Calculated properties

Calculations on Be4CsSb3 (P4/mmm, no. 123) with MACE-MPA-0 (machine-learned potential) yield an elastic constant C44 of 18.16 GPa, a Poisson's ratio (Hill average) of 0.318, a longitudinal speed of sound in a polycrystal of 3.565 km/s, a transverse speed of sound in a polycrystal of 1.841 km/s and an elastic Debye temperature of 214.6 K.